gas-phase dissociative electron attachment e⁻ + InH2(iPr) → InH2 + iPr⁻ / B2GP-PLYP-D3(BJ)//ωB97X-D3(BJ) (remark: not checked against measurements) / thermodynamic energy threshold E_thr at 0 K 2.64 eV
gas-phase ion-pair formation e⁻ + SiMe3(CH2Ph) → SiMe3⁺ + CH2Ph⁻ + e⁻ / ωB97M-V//ωB97X-D3(BJ) (remark: not checked against measurements) / thermodynamic energy threshold E_thr at 0 K 8.72 eV
gas-phase ion-pair dissociation e⁻ + AlHFCl → AlHF⁺ + Cl⁻ + e⁻ / PBE0-D3(BJ)//ωB97X-D3(BJ) (remark: not checked against measurements) / thermodynamic energy threshold E_thr at 0 K 9.30 eV
gas-phase ion-pair formation e⁻ + BBr3(py) → BBr2(py)⁺ + Br⁻ + e⁻, py: pyridine / ωB97M-V//ωB97X-D3(BJ) (remark: not checked against measurements) / thermodynamic energy threshold E_thr at 0 K 5.75 eV
TaO + H⁺ + 2e⁻ channel in the electron ionization of gas-phase Ta(O)H / B2GP-PLYP-D3(BJ)//ωB97X-D3(BJ) (remark: not checked against measurements; a ground state's spin is unsure) / thermodynamic energy threshold E_thr at 0 K 15.97 eV
the gas-phase dissociative ionization e⁻ + WH2F4 → WHF4⁺ + H + 2 e⁻ / B2GP-PLYP-D3(BJ)//ωB97X-D3(BJ) (remark: not checked against measurements) / thermodynamic energy threshold E_thr at 0 K 10.93 eV
gas-phase dissociative electron attachment e⁻ + Mo(NtBu)Br → Mo(NtBu)⁻ + Br / B2GP-PLYP-D3(BJ)//ωB97X-D3(BJ) (remark: not checked against measurements; spin-contaminated) / thermodynamic energy threshold E_thr at 0 K 3.86 eV
gas-phase dissociative ionization e⁻ + SbCl2(OEt) → SbCl2 + OEt⁺ (rearranged) + 2 e⁻ / B2GP-PLYP-D3(BJ)//ωB97X-D3(BJ) (remark: not checked against measurements) / thermodynamic energy threshold E_thr at 0 K 9.46 eV
gas-phase dissociative ionization e⁻ + InH3(SMe2) → InH3⁺ (as loosely held pieces) + Me2S + 2 e⁻ / CCSD(T)//ωB97X-D3(BJ) (remark: not checked against measurements) / thermodynamic energy threshold E_thr at 0 K 10.27 eV
gas-phase dissociative ionization e⁻ + GeMe3(OtBu) → GeMe3 + OtBu⁺ (rearranged) + 2 e⁻ / r2SCAN-D4//ωB97X-D3(BJ) (remark: not checked against measurements) / thermodynamic energy threshold E_thr at 0 K 9.70 eV
the gas-phase dissociative electron attachment e⁻ + AlMe2(SMe) → AlMe2 + SMe⁻ / r2SCAN-D4//ωB97X-D3(BJ) (remark: not checked against measurements) / thermodynamic energy threshold E_thr at 0 K 2.08 eV
gas-phase dissociative electron attachment e⁻ + SiH3(NsBu2) → SiH2(NsBu2)⁻ + H / PBE0-D3(BJ)//ωB97X-D3(BJ) (remark: not checked against measurements) / thermodynamic energy threshold E_thr at 0 K 2.48 eV
dissociative electron attachment to gas-phase C2Cl4 yielding CCl2CCl⁻ + Cl, parent molecule: tetrachloroethylene / CCSD(T)//ωB97X-D3(BJ) (remark: not checked against measurements) / thermodynamic energy threshold E_thr at 0 K 1.15 eV
gas-phase ion-pair formation e⁻ + WOF4(OMe2) → WOF3(OMe2)⁺ + F⁻ + e⁻ / PBE0-D3(BJ)//ωB97X-D3(BJ) (remark: not checked against measurements) / thermodynamic energy threshold E_thr at 0 K 9.14 eV
gas-phase ion-pair dissociation e⁻ + (SiH3)2O → SiH2(OSiH3)⁺ + H⁻ + e⁻ / ωB97M-V//ωB97X-D3(BJ) (remark: not checked against measurements) / thermodynamic energy threshold E_thr at 0 K 10.15 eV
gas-phase ion-pair formation e⁻ + AlH2(OSiMe3) → AlH(OSiMe3)⁺ (rearranged) + H⁻ + e⁻ / B2GP-PLYP-D3(BJ)//ωB97X-D3(BJ) (remark: not checked against measurements) / thermodynamic energy threshold E_thr at 0 K 9.48 eV
the gas-phase ion-pair formation e⁻ + MoMeF5 → MoF5⁻ + CH3⁺ + e⁻ / PBE0-D3(BJ)//ωB97X-D3(BJ) (remark: not checked against measurements) / thermodynamic energy threshold E_thr at 0 K 7.85 eV
the gas-phase dissociative electron attachment e⁻ + WCl3Br2 → WCl2Br2 + Cl⁻ / B2GP-PLYP-D3(BJ)//ωB97X-D3(BJ) (remark: not checked against measurements) / thermodynamic energy threshold E_thr at 0 K -0.66 eV
gas-phase dissociative ionization e⁻ + AsCl2(SMe) → AsCl(SMe)⁺ + Cl + 2 e⁻ / r2SCAN-D4//ωB97X-D3(BJ) (remark: not checked against measurements) / thermodynamic energy threshold E_thr at 0 K 10.76 eV
electron-induced fragmentation of a free TiCl3(NC4H8) molecule into TiCl3 + NC4H8⁺ + 2e⁻ with the ion in a rearranged structure, ligand: pyrrolidino / PBE0-D3(BJ)//ωB97X-D3(BJ) (remark: not checked against measurements) / thermodynamic energy threshold E_thr at 0 K 8.28 eV
gas-phase DEA reaction HfHCl3 + e⁻ → HfHCl2 + Cl⁻ / r2SCAN-D4//ωB97X-D3(BJ) (remark: not checked against measurements) / thermodynamic energy threshold E_thr at 0 K 1.85 eV
gas-phase dissociative ionization e⁻ + SiMe(NC4H8) → SiMe⁺ + NC4H8 + 2 e⁻, ligand: pyrrolidino / r2SCAN-D4//ωB97X-D3(BJ) (remark: not checked against measurements) / thermodynamic energy threshold E_thr at 0 K 10.91 eV
the gas-phase dissociative ionization e⁻ + InOF → InF + O⁺ + 2 e⁻ / CCSD(T)//ωB97X-D3(BJ) (remark: not checked against measurements) / thermodynamic energy threshold E_thr at 0 K 15.53 eV
Rh(CO)2⁻ + NO channel of dissociative attachment to Rh(CO)2(NO) in the gas phase / PBE0-D3(BJ)//ωB97X-D3(BJ) (remark: not checked against measurements) / thermodynamic energy threshold E_thr at 0 K -0.14 eV
the gas-phase dissociative ionization e⁻ + CH2=CHCN → C2H3⁺ + CN + 2 e⁻, parent molecule: acrylonitrile / B2GP-PLYP-D3(BJ)//ωB97X-D3(BJ) (remark: this method's mean absolute error is over its lab check's limit) / thermodynamic energy threshold E_thr at 0 K 14.40 eV
gas-phase electron–ZrH2F collision process yielding the ZrH2⁺ fragment ion, a neutral F atom and 2 free electrons / ωB97M-V//ωB97X-D3(BJ) (remark: not checked against measurements) / thermodynamic energy threshold E_thr at 0 K 13.80 eV
gas-phase electron-impact dissociative ionization e + Se(SiH3)Cl → SeCl⁺ + SiH3 + 2e / ωB97M-V//ωB97X-D3(BJ) (remark: not checked against measurements) / thermodynamic energy threshold E_thr at 0 K 12.33 eV
gas-phase dissociative ionization e⁻ + HfCl4(OMe2) → HfCl3(OMe2)⁺ + Cl + 2 e⁻ / PBE0-D3(BJ)//ωB97X-D3(BJ) (remark: not checked against measurements) / thermodynamic energy threshold E_thr at 0 K 10.63 eV
dissociative electron attachment to gas-phase SiOI yielding SiI⁻ + O / PBE0-D3(BJ)//ωB97X-D3(BJ) (remark: not checked against measurements) / thermodynamic energy threshold E_thr at 0 K 3.94 eV
the gas-phase dissociative electron attachment e⁻ + SiCl2(OSiH3) → SiCl(OSiH3)⁻ + Cl / B2GP-PLYP-D3(BJ)//ωB97X-D3(BJ) (remark: not checked against measurements) / thermodynamic energy threshold E_thr at 0 K 2.13 eV
the gas-phase dissociative ionization e⁻ + SiHFClI → SiHFCl + I⁺ + 2 e⁻ / B2GP-PLYP-D3(BJ)//ωB97X-D3(BJ) (remark: not checked against measurements) / thermodynamic energy threshold E_thr at 0 K 13.49 eV
dissociative electron attachment to gas-phase Mo(O2CH)2 forming O2CH⁻ and Mo(O2CH) / PBE0-D3(BJ)//ωB97X-D3(BJ) (remark: not checked against measurements) / thermodynamic energy threshold E_thr at 0 K 1.92 eV